Calculated properties

formula & space group & system & method & remark & result \\
\hline
CH2NCH* → CH2* + HCN* on Hf/N-terminated HfN(100) & - & - & r²SCAN+rVV10//rev-vdW-DF2 & not checked against measurements; the program warned about an electronic state & surface reaction energy ΔE, each adsorbate in its own cell -0.41 eV \\
m-HfO2 & - & Ti-on-Hf substitution (Ti_Hf), net spin 1 μB at charge -1 and 2 μB at charge -2 & DD-r²SCAN & such values missed their lab check & optical ionization energy (vertical) for electron detrapping from charge -2 1.89 eV \\
gas-phase reaction Mo(MeCp)(CO)(NO) + SiH3OH → MoH(OSiH3)(MeCp)(CO)(NO) & - & second reactant: a molecular model of a lone silanol, in its smallest model; surface modeled: silica & PW6B95-D3(BJ)//ωB97X-D3(BJ) & not checked against measurements & activation enthalpy at 298 K relative to the separated reactants on the singlet surface -19.1 kJ mol⁻¹ \\
a C vacancy near the interface of SiO2 on 4H-SiC(11-20) & - & 3.8 Å into the 4H-SiC from interface 2, at a site bonded to 4 Si & HSE06 & one site in one model & integrated spin density in charge state +2 0.00 μB; shortest Si-Si distance across the vacancy in charge state +2 3.25 Å \\
single vanadium adatom on suspended monolayer TiS2 (1T polytype) without defects & - & where it lands & r²SCAN+rVV10 & - & QB(V) 1.29 e; distance of closest approach between V and S atoms 2.25 Å; distance of closest approach between V and Ti atoms 3.15 Å \\
Al at the Σ7 (0001) twist grain boundary in hcp Ru & - & one solute atom per 1.33 nm² & RPBE & only its sign in r2SCAN was checked against measurements & ΔW_sep per solute atom (Rice-Wang), solute at the most stable site of either fracture surface, negative for embrittlement -0.45 eV \\
antiparallel PtS2 bilayer undergoing an interlayer translation from the AbC AcB to the AbC BaC registry & - & under a vertical pressure of 4 GPa, sites lettered from the bottom, anions in capitals & rev-vdW-DF2 & not checked against measurements; sensitive to the choice of valence shells & energy per unit length of a shear soliton (FK model) 1.374 eV/nm; formation energy of a tensile domain wall within the FK model 2.283 eV/nm; tensile soliton width (Frenkel-Kontorova model) 3.27 nm \\
Ga1 N1 & No. 216 & Sn_Ga at the ISF on the (111) plane, charge +1 & r²SCAN & - & tin Bader net charge at the nearest site to the fault plane 2.05 e; d_min(Sn–X) at the site nearest the fault plane, X = any neighboring atom 2.045 Å; Bader charge of Sn far from the fault 2.03 e; dNN(Sn) far from the fault 2.046 Å \\
4-atom Cu cluster on the bare m-ZrO2(-111) surface & - & unreacted with the surface & HSE06+D3(BJ)//r²SCAN+rVV10 & the same calculation in r2SCAN+rVV10 missed its lab check & energy of the heaped or upright form less the flat-lying form 0.34 eV \\
H_i defect in amorphous In-Zn oxide, cation ratio In:Zn = 1:2 & - & charge +1, as a hydroxyl whose O is bonded to Zn at 2.11 Å, Zn at 2.13 Å, In at 2.32 Å, with the next O 1.89 Å from H & r²SCAN & a learned potential made the glass; this method's wavenumbers just missed their lab check & O-H stretching vibration wavenumber without anharmonic correction 3289 cm⁻¹; bond length d(O-H) 0.989 Å; Bader charge of the hydrogen atom 0.60 e \\
bare β-Si3N4(0001) & - & Hf atom (bonded to 9 N of the surface) of the adsorbed product of the step HfCl3* → HfCl2* + Cl* (earlier: HfCl4 dissociates at its bond to Cl), coverage 0.67 per nm² & r²SCAN ΔSCF on r²SCAN+rVV10 geometries & its lab check passed, but had no case like this; the surface is metastable, as it has a lower form; its calibration, in a metal, may not carry over; the product may have lower forms; less sure, as electrons probably drifted into a level that the hole pulls down; less sure for a transition metal in a compound & Hf 4f7/2 binding energy (referenced to the vacuum level of the adsorbate-free surface, calibrated to one measured line) 22.18 eV \\
reactant complex of the gas-phase protolysis MoO2Br2 + (CH3)2NNH2 → MoO2(CH3N(CH3)NH)Br + HBr & - & singlet & ωB97M-V//ωB97X-D3(BJ) & not checked against measurements & 298 K enthalpy referenced to the isolated reactants -83.9 kJ mol⁻¹ \\
Ir(111), with a quarter layer of O in fcc hollows (2×2) & - & C atom (bonded to 3 H and C) of intact adsorbed (1,3-cyclohexadiene)(methylcyclopentadienyl)iridium, coverage 0.98 per nm² & r²SCAN ΔSCF on r²SCAN+rVV10 geometries & not checked against measurements; the hole is probably overscreened in this small cell & core-level C 1s binding-energy shift (relative to C bonded to 3 H and C in gaseous Ir(MeCp)(chd), after adding the adsorbate-free surface's work function) 1.14 eV; final-state (screening) part of the C 1s shift (relative to C bonded to 3 H and C in gaseous Ir(MeCp)(chd), after adding the adsorbate-free surface's work function) -0.95 eV \\
EtOH adsorbed on Si0.5Ge0.5(100)-(2×1), with one H on each dimer atom & - & coverage 0.82 per nm², intact & RPA+rSE@PBEsol//r²SCAN+rVV10 & not checked against measurements; one random arrangement of the alloy & adsorbate binding energy Eb (more negative = stronger binding) -0.37 eV \\
Ti7O13 & P-1 & - & rev-vdW-DF2 & has imaginary modes; open d shells are described poorly without a U & maximum phonon frequency without non-analytical term correction (NAC) 666 cm⁻¹; E_ZPE 0.065 eV per atom; vibrational entropy S_vib(298 K), per mol f.u. 357.9 J/(mol K) \\
initially bare Si(100), with buckled dimers (p(2×2)), then modified (added H: 3.4 per nm²) & - & recoil ejection of SiH from the surface, kick along the outward normal to the group SiH as a whole, which has 3 Si-Si bonds to the surface and whose Si lies 1.39 Å below the highest atom, 1.18 nm² cell at 0 K, one trajectory after a recoil of 9.649 eV & r²SCAN molecular dynamics & - & highest force resisting detachment of SiH from the surface 4.69 eV/Å; SiH rise at max. force 1.14 Å; outgoing polar angle θ_out of SiH at the point of escape 44 °; lateral center-of-mass kinetic energy of SiH upon detachment from the surface 0.60 eV; rotational and vibrational kinetic energy of SiH on leaving the surface 0.29 eV; slab KE as the SiH fragment clears the surface 0.66 eV \\